{"formula": "MoPt", "sg": "Pmma", "case": "+2.4% shear strain between [010] and [001]", "xc": "LDA", "mean density of states in a window of roughly ±0.2 eV centred on E_F [states/eV per atom]": 0.729, "mean magnitude of the group velocity on the Fermi surface [10⁵ m/s]": 3.806, "strain energy per atom [meV atom⁻¹]": 3.831, "shear stress component [GPa]": 3.483}
{"formula": "PdNiTi4", "sg": "P4/mmm, No. 123", "xc": "r2SCAN", "ΔH_f [eV/atom]": -0.4}
{"formula": "CaPbF6", "sg": "R-3", "xc": "PBEsol", "remark": "doubtful: it relaxed to a cell whose proportions differ from the given one's by over 8%", "static relative permittivity": 6}
{"formula": "Bi2O2Te", "sg": "I4/mmm, No. 139", "case": "(110)-plane biaxial strain: -1.6%", "xc": "HSE06", "calculated band gap [eV]": 0.4}
{"formula": "Pb3CdSe2Te2", "sg": "R3m", "xc": "M06-SX", "calculated lowest direct band-gap energy E_dir [eV]": 1.655}
{"formula": "6H-SiC", "sg": "P63mc", "xc": "LDA", "calculated band gap [eV]": 2.0, "experiment": "band gap = 2.86 eV (α (mainly 6H), 298 K)"}
{"formula": "Cu3La2Si", "sg": "Pmm2, No. 25", "xc": "PBEsol", "remark": "without LO-TO splitting", "highest-frequency Γ mode without LO–TO splitting [1/cm]": 334}
{"formula": "SnCuBa", "sg": "P6_3/mmc, No. 194", "xc": "PBEsol", "mean density of states in a window of roughly ±0.2 eV centred on E_F [states/eV per atom]": 0.845, "Hill-averaged shear modulus G_H [GPa]": 17.41, "Hill Young's modulus E_H [GPa]": 46.29, "elastic stiffness constant C11 [GPa]": 77.40, "elastic stiffness constant C12 [GPa]": 51.49, "elastic stiffness constant C13 [GPa]": 25.11}
{"formula": "stannite-type SnHgCu2Te4", "case": "+2.25% [110]/[001] shear strain", "xc": "PBEsol", "strain energy per atom [meV atom⁻¹]": 1.287, "shear stress component [GPa]": 0.623}
{"formula": "lithium niobate-type TiMgO3", "xc": "LDA", "remark": "doubtful", "electron effective mass m* [m_0]": 1.74}
{"formula": "BiNa3S4", "sg": "I-43m, No. 217", "xc": "r2SCAN+D4", "electron effective mass m* [m_0]": 0.64}
{"formula": "PtCaAs", "sg": "P-6m2, No. 187", "case": "using the LaPtAs cell parameters", "xc": "PBEsol", "intrinsic resistivity at 300 K [μΩ-cm]": 30}